formula & space group & method & calculated energy band gap [eV] & expt. \\
\hline
TlPb2Te2Br & I4/mmm & hybrid DFT (HSE06) & 1.59 & - \\
triclinic As1 Na2 Sb1 Se4 & P1 & DD-RSH-CAM with spin-orbit coupling & 1.71 & - \\
rhombohedral P4 Si2 W1 & R3m & r2SCAN+rVV10 & 0.59 & - \\
hexagonal Au5 Sr1 & P6/mmm & r2SCAN+rVV10 & 0.00 & - \\
monoclinic Se3 Tl2 & C2/c & r2SCAN+rVV10 & 0.80 & - \\
monoclinic B3 Ir1 Pt2 & C2/m & DFT (r2SCAN) & 0.00 & - \\
orthorhombic Ba1 Ca1 Si1 & Pnma & hybrid DFT (HSE06) & 0.66 & - \\
monoclinic Hg2 Na1 O4 Sc1 & C2/m & DFT (r2SCAN) & 2.43 & - \\
monoclinic O12 Rb4 Sb1 Ta3 & C2 & DFT (r2SCAN) & 4.10 & - \\
triclinic F4 Ga1 Hg1 & P$\bar{1}$ & evGW0 & 6.09 & - \\
Ca3Y5P4 & P4/mmm & DFT (r2SCAN) & 0.00 & - \\
monoclinic Br4 C1 Lu2 N2 & C2/m & hybrid DFT (HSE06) & 4.34 & - \\
wolframite-type ScTaO$_{4}$ & - & an optimally tuned hybrid with spin-orbit coupling & 6.43 & - \\
Ba3Cu2(CN2)N2 & P-4m2 & hybrid DFT (HSE06) & 1.14 & - \\
monoclinic Ca3 O9 Ti1 Zr2 & P2$_{1}$/c & hybrid DFT (HSE06) & 4.77 & - \\
Cs2CdF4 & I4/mmm & DD-r2SCANH with spin-orbit coupling & 9.10 & - \\
KTlCl2 & Fm-3m & an optimally tuned hybrid with spin-orbit coupling & 5.65 & - \\
CsTlThCl6 & F-43m & hybrid DFT (HSE06) & 5.46 & - \\
orthorhombic Al2 B1 Pt5 & Cmmm & DFT-PBE & 0.00 & - \\
Rb2SbClF4 & Cmcm & hybrid DFT (HSE06) & 5.38 & - \\
orthorhombic Na1 Sc1 Te3 Zn1 & Cmcm & hybrid DFT (HSE06) & 1.65 & - \\
triclinic Br5 Ga2 I2 K1 & P1 & evGW0 & 5.73 & - \\
cubic Cs1 O3 Pa1 & Pm$\bar{3}$m & DD-r2SCANH with spin-orbit coupling & 4.77 & - \\
BaSr2Bi4I2 & I4/mmm & rev-vdW-DF2 & 0.00 & - \\
tetragonal Ba1 Pb4 Se5 & I4/mmm & r2SCAN+rVV10 & 1.10 & - \\
Hg2Ge2O5 & C2/m & hybrid DFT (HSE06) & 3.26 & - \\
rhombohedral I1 K1 O3 & R3c & DD-r2SCANH with spin-orbit coupling & 5.19 & I1 K1 O3 (P1): optical gap 4.02 eV (single crystal, 298 K, optical absorption edge) \\
monoclinic N2 S3 Y4 & C2/m & GW (G0W0@r2SCAN) & 2.65 & - \\
rhombohedral As2 F12 Rb2 Si1 & R$\bar{3}$ & DFT (r2SCAN) & 6.72 & - \\
orthorhombic In1 Mg3 Sb3 & C222$_{1}$ & DD-RSH-CAM with spin-orbit coupling & 0.81 & - \\
Ca3BiCl3 & Pm-3m & hybrid DFT (HSE06) & 2.64 & - \\
monoclinic S2 Se1 Sn3 & P2$_{1}$/m & hybrid DFT (HSE06) & 0.48 & - \\